compound & symmetry & method & remark & hole effective mass (harmonic mean over directions) [m₀] \\
\hline
SrAgBiSe$_{3}$ & P2$_{1}$/m, monoclinic & rev-vdW-DF2 & doubtful & 1.139 \\